Task: estimate the r2SCAN meta-GGA result for NbNi7 (Fm-3m, #225) (remark: doubtful).
Answer: longitudinal speed of sound in a polycrystal 6.005 km/s, transverse speed of sound in a polycrystal 3.056 km/s and elastic Debye temperature 454.0 K

Task: estimate the DFT (PBEsol) result for Pt2Se5TeV (Cm, #8).
Answer: longitudinal speed of sound in a polycrystal 3.099 km/s, transverse speed of sound in a polycrystal 1.746 km/s and elastic Debye temperature 210.8 K

Q: What does PET-OMat-S (machine-learned potential) give for Pt3Ta (Pm-3m, #221)?
A: The longitudinal speed of sound in a polycrystal is 4.260 km/s, the transverse speed of sound in a polycrystal is 1.740 km/s and the elastic Debye temperature is 233.1 K.

Q: What does MACE-MPA-0 (machine-learned potential) give for AlCrF6 (Fm-3m, #225)?
A: The longitudinal speed of sound in a polycrystal is 8.219 km/s, the transverse speed of sound in a polycrystal is 4.772 km/s and the elastic Debye temperature is 663.4 K.

Q: What does MACE-MPA-0 (machine-learned potential) give for A15 IrNb3?
A: The longitudinal speed of sound in a polycrystal is 5.329 km/s, the transverse speed of sound in a polycrystal is 2.794 km/s and the elastic Debye temperature is 359.3 K.
In experiments on it, the Debye temperature is 377 K (A15).

Q: What does DFT (PBEsol) give for Ni4Pt3Ru (Pmm2, #25)?
A: The longitudinal speed of sound in a polycrystal is 5.095 km/s, the transverse speed of sound in a polycrystal is 2.560 km/s and the elastic Debye temperature is 366.7 K.

Task: estimate the DFT (PBEsol) result for AgCaPt4 (F-43m, #216).
Answer: longitudinal speed of sound in a polycrystal 4.320 km/s, transverse speed of sound in a polycrystal 2.278 km/s and elastic Debye temperature 292.2 K

Q: What does MACE-MPA-0 (machine-learned potential) give for TiTaFeNi (F-43m)?
A: The longitudinal speed of sound in a polycrystal is 4.724 km/s, the transverse speed of sound in a polycrystal is 1.992 km/s and the elastic Debye temperature is 278.7 K.

Task: estimate the MACE-MPA-0 (machine-learned potential) result for AsBi2Ca6N (Fm-3m, #225).
Answer: longitudinal speed of sound in a polycrystal 4.305 km/s, transverse speed of sound in a polycrystal 2.371 km/s and elastic Debye temperature 259.2 K

Task: estimate the r2SCAN meta-GGA result for AuBa2N (R3m, #160).
Answer: longitudinal speed of sound in a polycrystal 2.910 km/s, transverse speed of sound in a polycrystal 1.486 km/s and elastic Debye temperature 163.1 K

Task: estimate the EAM (force field) result for Mo15Ti (Pm-3m, #221).
Answer: longitudinal speed of sound in a polycrystal 6.434 km/s, transverse speed of sound in a polycrystal 3.468 km/s and elastic Debye temperature 460.2 K

Task: estimate the PET-OMat-S (machine-learned potential) result for MoNb4Ti (F-43m, #216).
Answer: longitudinal speed of sound in a polycrystal 5.349 km/s, transverse speed of sound in a polycrystal 2.246 km/s and elastic Debye temperature 285.5 K

Q: What does MACE-MPA-0 (machine-learned potential) give for CaLaSn4 (F-43m, #216)?
A: The longitudinal speed of sound in a polycrystal is 2.928 km/s, the transverse speed of sound in a polycrystal is 0.963 km/s and the elastic Debye temperature is 105.8 K.

Q: What does r2SCAN meta-GGA give for SrB6 (strontium hexaboride) (Pm-3m, #221)?
A: The longitudinal speed of sound in a polycrystal is 9.530 km/s, the transverse speed of sound in a polycrystal is 5.896 km/s and the elastic Debye temperature is 883.5 K.
As measured, it has a Debye temperature of 889 K.

Task: estimate the PET-OMat-S (machine-learned potential) result for CoFeHfIn (F-43m, #216).
Answer: longitudinal speed of sound in a polycrystal 4.928 km/s, transverse speed of sound in a polycrystal 2.826 km/s and elastic Debye temperature 378.0 K

Q: What does PET-OMat-S (machine-learned potential) give for CuNV3 (Pm-3m, #221) (same cell size and shape as Co3CuN)?
A: The longitudinal speed of sound in a polycrystal is 8.207 km/s, the transverse speed of sound in a polycrystal is 3.473 km/s and the elastic Debye temperature is 536.6 K.